First-principles data

crystal & case & theory & metastable (+/0) charge transition level above the VBM [eV] & metastable (+/0) charge transition level below the CBM [eV] \\
\hline
baddeleyite-type HfO$_2$ & complex of Mg substituting for Hf and W substituting for Hf & HSE06 & 0.64 & 5.04 \\